DFT results

Tl2Mo2TeO9 (space group C2/c, no. 15) by r²SCAN+rVV10 => average surface energy γ_avg of the Wulff particle 0.36 J/m2, fractional area of the dominant set of symmetry-equivalent faces on the Wulff polyhedron 44 %, flatness of the equilibrium crystal habit 1.73, crystal elongation from the Wulff construction 1.01, sphericity Ψ of the equilibrium particle shape 0.85, E_form (5 nm NP) -1.644 eV atom⁻¹